Computed values

Ag2GeTe3 (Cc), niobium incorporated on the germanium sublattice, 1 out of 6 / MS-B86bl (remark: doubtful: it includes the strain energy of another functional's geometry) / ΔE_sub 0.16 eV
V2TaMoS8 (P-6m2) / r2SCAN-L / electronic density of states near the Fermi level (within about 0.4 eV) 0.339 states/eV per atom / spin polarization near the Fermi level -22.24 % / largest single-site spin moment (m_max) 1.001 μB
TaCrAlC, (10-10) film, about 8 Å thick (on the ordered crystal's own axes) / HISS / electronic density of states near the Fermi level (within about 0.2 eV) 0.248 states/eV per atom / spin polarization near the Fermi level 19.33 % / largest single-site spin moment (m_max) 2.951 μB
Ag2In2Te3S (C2) / revTPSS (remark: doubtful: it includes the strain energy of another functional's geometry) / ΔHf -0.20 eV/atom
AgScSe2(100) surface (P2_12_12_1), 6.0 Å slab / PBEsol / IP 5.25 eV
ZnCr4C2P (P-6m2) / HSE12 / electronic density of states near the Fermi level (within about 0.4 eV) 0.408 states/eV per atom
Au3Cu (Pmmm) / vdW-DF-cx (remark: doubtful: it includes the strain energy of another functional's geometry) / ΔHf -0.03 eV/atom; vs experiment: Au3Cu (phase not stated): formation enthalpy = -16.1 kJ/mol (298 K)
BaLa2MnS5 (I4/mcm), Eu substituting for La, 1 in 8 / PBEsol (remark: not the ground state) / total spin moment ms of the cell 26 μB / largest single-site spin moment (m_max) 6.606 μB
RuTiSr2O6 (Fm-3m) / AM05 / atomic volume 11.9 Å3/atom
Ca3Ba3As2P4 (P-62m), lutetium incorporated on the barium sublattice, 11.1% Lu substitution / r²SCAN / lattice parameter along the a axis 8.032 Å / lattice parameter c 6.183 Å / mean dopant–neighbour distance over the 6 closest atoms 2.991 Å / volume change per atom -2.645 %
Bi2O2Se (I4/mmm), iron incorporated on the bismuth sublattice, 1 out of 10 / r²SCAN / ΔE_sub 0.70 eV
Ni2Co5Ge4 (P3m1), gallium incorporated on the cobalt sublattice (next to 7 Co, 6 Ge and 1 Ni), 1 out of 15 / r²SCAN / electronic density of states near the Fermi level (within about 0.4 eV) 0.623 states/eV per atom / spin polarization near the Fermi level -36.16 % / total spin moment ms of the cell 15.55 μB / largest single-site spin moment (m_max) 1.927 μB
Al4InTi3N8 (P3m1) / mBEEF (remark: doubtful: it includes the strain energy of another functional's geometry) / ΔHf -1.21 eV/atom
Ti4MnBi2 (I4/mcm) / r²SCAN / magnetization M 0.05 Bohr magnetons per atom
GaNi2La (P6_3/mmc) / HSEsol / electronic density of states near the Fermi level (within about 0.2 eV) 0.570 states/eV per atom
Cs2Hg3Ge2S8 (P-1), (001) surface, 8.5 Å film / r2SCAN+SOC (remark: doubtful: it includes the strain energy of another functional's geometry) / surface energy 0.31 J/m^2